{"formula": "gas-phase dissociative ionization e⁻ + InH(NMe2)2 → InH(NMe2)⁺ + NMe2 + 2 e⁻", "xc": "PBE0-D3(BJ)//ωB97X-D3(BJ)", "remark": "not checked against measurements", "thermochemical threshold energy at 0 K [eV]": 8.81}